Calculated properties

At the rev-vdW-DF2 level, the band of the symmetric Ru-C stretch of CH bonded to two C and Ru (one mode per cell) at the reacting site after the step O-H* + RuCp2 → O-Ru(C5H5)* + CpH on α-cristobalite SiO2(101) with a single-silanol density of 4.9 nm⁻² (cell area 1.6 nm²) (remark: the product may have lower forms) shows a mean length of the stretching bonds of 2.126 Å.
According to rev-vdW-DF2, the band of the Si-H stretch of SiH bonded to three Si (2 modes per cell) at the reacting site before the step SiH2Cl2(g) → SiH2Cl* + Cl* (at two bonded surface atoms (bare Ge and bare Ge)) on otherwise hydrogen-covered silicon (110) face (cell area 1.3 nm²) has a mean length of the stretching bonds of 1.509 Å.